The band of the symmetric C-H stretch of CH3 bonded to N (2 modes per cell) at the reacting site after the step O-Hf(C5H5)(NMe2)2* → O-HfH(C5H5)(NMe2)* + MeN=CH2 (earlier: HfCp(NMe2)3 binds at O-H and loses NMe2 as HNMe2) on α-cristobalite SiO2(101) surface with 4.9 single silanol groups per nm² (cell area 1.6 nm²) was studied in r2SCAN+rVV10 (remark: such values missed their lab check in r2SCAN+rVV10; the product may have lower forms), where its intensity-weighted centroid of the harmonic frequencies equals 2960 cm⁻¹, its Morse-corrected vibrational frequency equals 2827 cm⁻¹ and its ω_harm (D in place of H) equals 2126 cm⁻¹.
The band of the antisymmetric C-H stretch of CH3 bonded to Si (2 modes per cell) at the reacting site after the step SiH3CH3(g) → SiH2CH3* + H* (at neighbouring atoms of two dimers in one row (bare Ge and bare Ge)) on clean Si(001)-2×1 (2.4 nm² cell) was studied in PBEsol (remark: the product may have lower forms), where its intensity-weighted centroid of the harmonic frequencies equals 3033 cm⁻¹.
Within PBEsol at r2SCAN's lattice, Cl on O's site next to interstitial H in α-Al2O3 in R-3c (charge 0, C1 symmetry, local vibrational mode: the highest of 3, an asymmetric Al-H-Al stretch) (remark: rough, as the stretch pulls hard on its neighbours) is found to have an ω_harm (80-site cell, 1 k-point) of 2393 cm⁻¹.
A carbon–hydrogen defect pair (C_As–H_i) in zinc-blende gallium arsenide in F-43m, #216 (charge 0, C3v symmetry, local vibrational mode: the 4th highest of 4) was studied in r²SCAN, where its mode frequency (harmonic) equals 451 cm⁻¹, its harmonic frequency with the defect's H replaced by D equals 437 cm⁻¹ and its harmonic vibrational wavenumber after ¹²C → ¹³C isotopic substitution of the defect's C equals 436 cm⁻¹.
Within PBEsol, the band of the N-H stretch of hydrogen-bonded NH3 bonded to Ga (the 3rd highest in wavenumber of 3 such; 3 modes per cell) on GaN(0001), with NH2 on three in four of the top Ga atoms and NH3 on the rest (1.0 nm² cell) (remark: the slab has an unscreened polarization field) is found to have an intensity-weighted centroid of the harmonic frequencies of 2834 cm⁻¹.
The band of the Ge-H stretch of GeH3 bonded to Si (one mode per cell) at the reacting site after the step GeH4(g) → GeH3* + H* (at the two atoms of one dimer (bare Si and bare Si)) on clean Si0.5Ge0.5(001)-2×1 (cell area 2.5 nm²) was studied in rev-vdW-DF2 (remark: the product may have lower forms), where its harmonic normal-mode frequency equals 2052 cm⁻¹.
An aluminum–silicon defect pair (Al_Si–Si_N) in beta-silicon nitride (charge +4, Cs symmetry, local vibrational mode: the 3rd highest of 3, mostly of atoms other than the defect's Al, in a phonon gap) was studied in HSE06 at r2SCAN's lattice (remark: its lab check passed, but had no case like this; may lie within the host's longitudinal optical band), where its mode frequency (harmonic) equals 781 cm⁻¹.
The band of the bend of NH bonded to Al and Hf (mixed with the symmetric N-C stretch of CH3 bonded to N; the higher in wavenumber of 2 such; one mode per cell) at the reacting site after the step N-H* + Hf(NMe2)4 → N-Hf(NMe2)3* + HNMe2 on AlN(10-10), with one NH2 on each top Al and one H on each top N (0.9 nm² cell) was studied in PBEsol (remark: the product may have lower forms), where its harmonic normal-mode frequency equals 917 cm⁻¹.
A carbon–hydrogen defect pair (C_Ge–H_i) in diamond-cubic germanium (at the measured lattice, charge -1, C3v symmetry, local vibrational mode: the 3rd highest of 4, 2-fold degenerate) was studied in RPBE, where its ω_harm (64-site cell, 1 k-point) equals 582 cm⁻¹.
Within PBEsol, the band of the O-C stretch of C bonded to Mo and O (the lower in wavenumber of 2 such; one mode per cell) at the reacting site after the step Mo(CO)6 → Mo(CO)5* + CO on hydroxylated monoclinic HfO2(-111), with 2.3 terminal OH and 2.3 bridging OH per nm² (1.3 nm² cell) (remark: such values missed their lab check in r2SCAN+rVV10; the product may have lower forms) is found to have a harmonic normal-mode frequency of 1863 cm⁻¹.
gaseous LuBr2 (name: lutetium dibromide) was studied in ωB97X-D3(BJ), where its vibrational wavenumber in the harmonic approximation (mode 1 out of 3, lowest first) equals 34 cm⁻¹, its vibrational wavenumber in the harmonic approximation (mode 2 out of 3, lowest first) equals 224 cm⁻¹ and its vibrational wavenumber in the harmonic approximation (mode 3 out of 3, lowest first) equals 259 cm⁻¹.
Within RPBE at r2SCAN's lattice, a carbon–calcium defect pair (C_O–Ca_Ga) in monoclinic gallium oxide (charge 0, at a 6-fold site of Ga and a 3-fold site of O, C1 symmetry, local vibrational mode: the only one, mainly a stretch of O-C) (remark: its lab check passed, but had no case like this) is found to have a mode frequency (harmonic) of 993 cm⁻¹.